First-principles data

Formula	Space group	Method	Remark	Mixing energy relative to Y3ScO6 and La3ScO6 in the R3 structure [meV atom⁻¹]
LaY2ScO6	R3	HSE06 hybrid DFT	doubtful: it includes the strain energy of another functional's geometry	-8.378